First-principles data

When AuNi2Sn [P4/mmm] is calculated with r²SCAN, the formation enthalpy is -0.04 eV per atom.

When BaLaNiO4 [I4mm] is calculated with r²SCAN, the lowest optical-branch frequency at the BZ center (negative for an imaginary mode) is 102.2 1/cm.

We ran r²SCAN on AlAsO6Sr2 [Fm-3m] and found that its formation enthalpy is -2.69 eV per atom.

When InNi2Zn [P6_3/mmc] is calculated with GGA-PBEsol, the lowest optical-branch frequency at the BZ center (negative for an imaginary mode) is 98.60 1/cm, the basal-plane resistivity due to electron-phonon scattering at room temperature is 6.853 micro-ohm cm, the c-axis resistivity due to electron-phonon scattering at room temperature is 11.61 micro-ohm cm, the electron-phonon coupling parameter is 0.227 and the electron mean free path at room temperature is 12.46 nm.

We ran HSE on AlAuCaIn [Cmc2_1] and found that its density of states within about 0.2 eV of the Fermi energy is 0.234 states/eV per atom.

We ran DFT-LDA on BrI3PbRb2 [Immm] (remark: doubtful: it includes the strain energy of another functional's geometry) and found that its formation enthalpy is -1.40 eV per atom.

We ran GGA-PBEsol on TiSi5C6 [R3] and found that its Debye temperature (elastic) is 926.9 K.

We ran MN15-L on Li2RbSb [R-3m] and found that its calculated minimum vertical band gap is 0.573 eV.

When Hf3VN4 [P-6m2] is calculated with PBEsol+DMFT, the highest long-lived on-site d-electron moment in the paramagnetic (PM) phase is 0.612 Bohr magnetons, the max. instantaneous d moment is 1.821 Bohr magnetons and the ratio of the quasiparticle effective mass to the band mass is 1.364.

We ran MACE-MPA-0 (machine-learned potential) on AuCl3Cs2K2 [P4/mmm] and found that its polycrystalline shear wave velocity is 1.277 km s⁻¹ and its Debye temperature (elastic) is 124.3 K.

We ran PET-OMat-S+D3(BJ) (machine-learned potential) on AgHg2InTe4 [I-42m] and found that its G_VRH is 13.16 GPa, its E_VRH is 35.68 GPa, its elastic constant C11 is 51.08 GPa, its elastic constant C12 is 36.57 GPa, its elastic constant C13 is 36.14 GPa and its elastic constant C33 is 50.19 GPa.

We ran MACE-MPA-0 (machine-learned potential) on Li3S3SeV [R3m] and found that its lowest optical-branch frequency at the BZ center (negative for an imaginary mode) is 79.98 1/cm.